Q: What does r2SCAN with half a core hole give for an O atom (neighbours Ga at 1.85 Å (which has 4 O), Zn at 1.91 Å (4 O), In at 2.16 Å (5 O); 1.68 Å from the defect) at an O vacancy (charge +2; the missing O was bonded to 1 In, 1 Ga and 2 Zn; nearest metals Zn at 1.9 Å, Ga at 2.0 Å, Zn at 2.4 Å, In at 2.5 Å and Ga at 3.2 Å) in InGaZnO₄ in the amorphous phase (broadening = 1 eV, energy calibrated to expt. ZnO peak) (remark: such values missed their lab check; a learned potential made the glass)?
A: The rising-edge energy at 0.25 Mb in the O K-edge absorption spectrum is 531.84 eV, the spectral centroid E_c of the oxygen K-edge absorption in the range 528 to 548 eV is 538.86 eV, the energy position of peak 1 of 4 in the O K-edge X-ray absorption near-edge structure is 534.1 eV, the energy of the 2nd of 4 maxima in the oxygen K-edge X-ray absorption spectrum is 536.8 eV, the O K-edge photoabsorption peak location (no. 3 of 4) is 539.5 eV and the energy position of peak 4 of 4 in the O K-edge X-ray absorption near-edge structure is 546.8 eV.